At the CCSD(T)//ωB97X-D3(BJ) level, the reaction Ni(C2H4)(g) + e⁻ → Ni⁻(g) + C2H4(g) (remark: not checked against measurements; some of this molecule's thresholds have a large triples correction) shows a thermochemical threshold energy at 0 K of 0.45 eV.
According to r²SCAN+rVV10, lanthanum and tantalum co-doped ZrO2, monoclinic P21/c polymorph, 12.5% and 12.5% of cation sites respectively (relaxed lattice parameters and positions (zero stress), one Zr24La4Ta4O64 SQS, no configurational averaging) has an effective coordination number of O of 3.2 and a mean bond length of O of 2.143 Å.
According to LAK with a full core hole on r²SCAN geometries, an O atom (neighbours Zn at 1.99 Å (which has 4 O), Ga at 2.03 Å (5 O), In at 2.13 Å (5 O), In at 2.15 Å (5 O)) in amorphous In-Ga-Zn-O (In:Ga:Zn = 2:1:1) (defect-free quenched configuration #1, spectral broadening 1 eV, measured ZnO peak used as the energy calibration standard) (remark: not checked against measurements; a learned potential made the glass) has a peak cross-section of the O K-edge absorption (1st of 4 peaks) of 1.16 Mb, a peak cross-section of the O K-edge absorption (2nd of 4 peaks) of 0.68 Mb, a peak cross-section of the O K-edge absorption (3rd of 4 peaks) of 0.70 Mb and a peak cross-section of the O K-edge absorption (4th of 4 peaks) of 0.33 Mb.
At the r²SCAN+rVV10 level, the removal of one surface atom as AuBr2(g) on Au(100) surface carrying 17.8 adsorbed bromine atoms per nm², with no termination before adsorption (A = 1.34 nm² per surface cell) (remark: not checked against measurements; a rebuilt layer, which a real surface needn't reach; an upper bound) shows a removal energy (at the easiest site found, with any ligands taken from the surface) of 1.35 eV.
According to rev-vdW-DF2, SiH3I adsorbed on Ni/Si-terminated NiSi(111) (remark: this method missed its lab check on binding energies) has a harmonic free energy of adsorption at 10 Pa (200 °C) of 0.62 eV, a harmonic free energy of adsorption at 10 Pa (300 °C) of 0.84 eV and a harmonic free energy of adsorption at 10 Pa (400 °C) of 1.06 eV.
According to HSE06 on r²SCAN geometries, a Zn atom (bonded to 4 O; 3.58 Å from the defect) (the lower in coupling of 2 such) at interstitial H (charge -1; as H on metal; nearest metals Ga at 1.7 Å, In at 2.0 Å, In at 2.4 Å, In at 3.2 Å and Ga at 3.4 Å) in InGaZnO4 (amorphous, low density, 4.75 g/cm³) (remark: such values missed their lab check; a learned potential made the glass; usually not the lowest form at this charge) has a quadrupole coupling C_Q of ⁶⁷Zn of 17.7 MHz.
According to ωB97X-D3(BJ), the gas-phase ligand-exchange TS for SiF4 + Zn(C2H5)2 → SiF3CH2CH3 + Zn(C2H5)F (singlet PES) has a Si-F distance (breaking bond) of 1.66 Å, a Si-F Mayer bond order (breaking bond) of 0.92, a Zn-C distance (breaking bond) of 2.14 Å, a Zn-C Mayer bond order (breaking bond) of 0.46, a Si-C distance (forming bond) of 2.12 Å and a Si-C Mayer bond order (forming bond) of 0.71.
According to rev-vdW-DF2, the reaction Ru(cymene)(chd)* → Ru(cyclo[C(C(CH3)2)CHCHC(CH3)CHCH])(chd)* + H* on Ru(0001) precovered with 3.8 NH per nm² (1.59 nm² cell, chd: 1,3-cyclohexadiene, cymene: p-cymene) (remark: this method missed its lab check on clean surfaces' barriers; the barrier may be too high, as the path starts above the reactants' lowest state) has an activation barrier from the adsorbed reactant of 0.55 eV.
At the RPBE on rescaled rev-vdW-DF2 geometries level, substitutional Hf at the Al site 2.1 Å below the Al/Ni-terminated NiAl(110) surface (remark: the same calculation in rev-vdW-DF2 missed its lab check on pure metals) shows a substitution energy (Hf taken from solid Hf, Al returned to solid Al) of 0.50 eV and a segregation energy (from the like site 4.2 Å deep, negative if this site is favored) of -0.25 eV.
According to harmonic transition-state theory on RPBE//rev-vdW-DF2, the reaction N2H4* → NH2NH* + H* on Ir(111) precovered with 7.8 NH per nm² (1.03 nm² cell) (remark: the layer rearranges into a higher form than its reference, and a lower one may exist) has a log10 of the backward rate constant in s⁻¹ (300 °C, per site at unit coverages) of 8.4.
At the ωB97M-V//r²SCAN+rVV10 level, the reaction H* + H* → H2(g) (recombinative desorption) with one atom from each of two neighbouring top atoms that aren't dimerised (SiH-H and SiH-H) on hydrogen-covered silicon (001)-2×1 surface with its in-plane lattice parameter changed by −1.5% (lateral cell area of 2.29 nm²) (remark: r2SCAN+rVV10 missed its lab check on barriers; a lower path may exist) shows an activation barrier of 2.97 eV and a reverse barrier (from the adsorbed products) of 2.73 eV.
According to RPBE//rev-vdW-DF2, Co(acac)2* → Co(CH3C(O)CHC(CH2)O)(acac)* + H* on Co(0001) (acac: acetylacetonate) (remark: it probably has a faster way to split; the reactant is unbound in this method, so this means little) has an activation barrier from the adsorbed reactant of 0.60 eV.
According to rev-vdW-DF2, the surface reaction MoO2I2* + B* ⟶ MoO2I* + BI* on the Mo(110) slab (remark: this method puts whole depositions too far uphill; a bond is so stretched that an adsorbate may be little more than its pieces) has a reaction energy (each species adsorbed separately) of 0.62 eV.
At the B2GP-PLYP-D3(BJ)//ωB97X-D3(BJ) level, gaseous Mo(allyl)2 (name: bis(allyl)molybdenum) (remark: a ground state's spin is unsure) shows an electronic energy of the quintet relative to the triplet of 0.38 eV and an electronic energy of the singlet relative to the triplet of 0.16 eV.
According to r²SCAN+rVV10, wurtzite AlN alloyed with Gd at 16.7% of the cation sites ((0001) film, +1% epitaxial strain, one Al40Gd8N48 SQS supercell) (remark: this method missed its lab check) has an optical permittivity perpendicular to c of 4.86 and an optical permittivity along c of 4.97.
According to optB88-vdW//r²SCAN+rVV10, a full inhibitor layer of methoxytrimethylsilane (bound by SiMe3(OMe) + H* → SiC3H9* + CH4O) on amorphous SiO2 surface bearing 4.1 OH groups per nm² (2.8 molecules per nm² in a 1.45 nm² surface cell) (remark: r2SCAN+rVV10 missed its lab check on layers' densities and losses; one patch of a glass that a learned potential made; the slab has a lower form; this layer may not form) has a mean reaction energy per molecule of -0.45 eV and a reaction energy of putting back the most weakly held molecule of -0.20 eV.
According to LAK with a full core hole on r²SCAN geometries, an O atom (neighbours In at 2.06 Å (which has 5 O), In at 2.26 Å (6 O), In at 2.33 Å (6 O), In at 2.37 Å (6 O)) in glassy In2O3 (defect-free quenched configuration #3, spectral broadening 1 eV, measured ZnO peak used as the energy calibration standard) (remark: not checked against measurements; a learned potential made the glass) has a peak cross-section of the O K-edge absorption (1st of 3 peaks) of 1.00 Mb, a peak cross-section of the O K-edge absorption (2nd of 3 peaks) of 0.75 Mb and a peak cross-section of the O K-edge absorption (3rd of 3 peaks) of 0.35 Mb.
At the scalar-relativistic PBE0 level, an isolated pair of neutral C and Hf atoms (lowest electronic state found, relative to the separate atoms) (remark: not checked against measurements) shows an interaction energy (0.5 Å apart) of 656.5 eV, an interaction energy (0.6 Å apart) of 365.2 eV and an interaction energy (0.7 Å apart) of 209.0 eV.
According to ωB97M-V//ωB97X-D3(BJ), the gas-phase dissociative ionization e⁻ + TaCl4(StBu) → TaCl4 + StBu⁺ (rearranged) + 2 e⁻ (remark: not checked against measurements) has a thermochemical threshold energy at 0 K of 8.89 eV.
At the r²SCAN on r²SCAN+rVV10 geometries level, one H2 molecule in porous low-k organosilicate glass (SiCOH) with two methyl groups per three Si atoms (simulated as Si27C18O45H54) (deepest energy well in a single cell, centered 2.78 Å from the closest atom of the undisturbed matrix, with a closest H–H contact of 2.68 Å) (remark: not checked against measurements; the glass is a bond-switching model) shows a solution energy (from the free gas, negative if bound) of -0.03 eV.
At the HSE level, Fe on Hf's site in monoclinic HfO2 (P21/c) (charge -1, spin 5/2, about C1 symmetry, nucleus: O with 2 Hf at 2.02 to 2.03 Å and 1 Fe at 2.06 Å, 2.06 Å from the atom with the most spin) shows a net p spin on the atom (in its PAW sphere) of 0.100 electrons.
According to r²SCAN+rVV10, atomic F adsorbed on Cu(100), with half a layer of Cl in fourfold hollows (c(2×2)) (coverage 0.99 per nm²) has a deformation energy of the surface of 0.50 eV, an interaction energy of the deformed adsorbate and surface of -3.68 eV, a nonlocal dispersion term of the adsorption energy of -0.13 eV, a zero-point energy change on adsorption of 0.05 eV and a highest harmonic wavenumber of the adsorbate of 325 cm-1.
According to r²SCAN+rVV10, wurtzite GaN with Nd on 8.33% of the cation sites (stress-free, one quasi-random Ga44Nd4N48 cell, single domain) has a clamped-ion piezoelectric constant e33 of -0.91 C/m², an internal-strain part of the piezoelectric constant e33 of 1.87 C/m² and a clamped-ion elastic constant C33 of 419 GPa.
At the DD-PBE0 on HSE06 geometries level, F on C's site next to interstitial N in 4H-SiC (P63mc) (4H polytype, charge +1, spin 1/2, on the hexagonal site of C, about Cs symmetry, nucleus: Si with 4 C at 1.88 Å, 4.26 Å from the atom with the most spin) (remark: a lower, rearranged state exists) shows a net spin on the atom (in its Voronoi cell) of 0.018 electrons.
According to ωB97X-D3(BJ), the transition state of the gas-phase ligand exchange HfCl4 + SiH2Cl2 → HfHCl3 + SiHCl3 (singlet path, step 1 of 2) has a magnitude of the imaginary frequency of 122 cm-1, a Hf-Si distance (additional bond between the two reactants) of 2.96 Å, a Hf-Si Mayer bond order (additional bond between the two reactants) of 0.18, a Hf-Cl distance (additional bond between the two reactants) of 2.75 Å, a Hf-Cl Mayer bond order (additional bond between the two reactants) of 0.32 and a total Hirshfeld charge on the first reactant's atoms of -0.08 e.
At the ωB97M-V without VV10//ωB97X-D3(BJ) level, gaseous Zr(CH2Ph)Cl3 (name: (benzyl)trichlorozirconium) (remark: not checked against measurements) shows a mean static electronic polarizability of 24.2 Å³.
At the B2GP-PLYP-D3(BJ)//ωB97X-D3(BJ) level, gaseous HfF4(NCMe) (name: (acetonitrile)tetrafluorohafnium) (remark: not checked against measurements) shows an adiabatic ionization energy (the cation is rearranged) of 11.33 eV, an adiabatic electron affinity of 0.70 eV and an anion vertical detachment energy of 2.68 eV.
According to r²SCAN ΔSCF on HSE06 geometries, a Si atom (bonded to 3 Si at 2.39 to 2.44 Å; 0.0 Å from the defect's centre; 0.2 Å into the Si from the Si/SiO2 interface at the channel's upper face) at a Si dangling bond (backed by three Si) (charge -1; 0.2 Å into the Si from the Si/SiO2 interface at the channel's upper face) in a stack of HfO2-on-SiO2 dielectric stack on the (001) surface of silicon (remark: atoms' shifts narrowly missed their lab check; one small model of the interface; the frozen core made Si's shifts 12% too large in test molecules) has a core-level Si 2p binding-energy shift (relative to the same atom without the defect) of -1.47 eV.
At the r²SCAN level, interstitial P in ScAl3 (Pm-3m) (most stable site, P next to 5 Al and 4 Sc, host Al displaced off the lattice sites, P taken from P2 gas) (remark: not checked against measurements) shows a solution energy (without zero-point energy) of 0.92 eV and a solution energy (with zero-point energy) of 0.95 eV.
According to ωB97M(2)//PBE0-D3(BJ), the gas-phase reaction SrCp2 + H2O → SrCp(OH) + CpH (remark: not checked against measurements; the saddle lies below the separated products; the barrier from the reactants' complex may be much higher) has an activation enthalpy at 298 K (one step, from separated reactants) of 19.9 kJ/mol.
At the r²SCAN+rVV10 on rescaled rev-vdW-DF2 geometries level, subsurface interstitial F under the Si-terminated C54-TiSi2(111) surface (axes a < b < c, the most weakly bound atom of an adsorbed layer of 4.4 F atoms/nm² (3 per cell), with the others left on the surface, most stable site up to 2.15 Å deep) (remark: the same calculation in rev-vdW-DF2 missed its lab check on pure metals; the clean surface is partly reconstructed; reference state: metastable, as a structure with another adatom moved lies lower) shows an energy relative to F on the surface of 2.86 eV.
At the ωB97M-V/SMD//B3LYP-D4 level, aqueous-phase Si–O bond scission in the SiO2 cluster model Si(OH)3-OSi(OH)3 by HF in the presence of acetic acid (associative mechanism, 3 additional explicit waters, preformed etchant complex at 1 mol/L) (remark: this method missed its lab check) shows an electronic energy of the product complex relative to the separated reactants of -74.4 kJ/mol.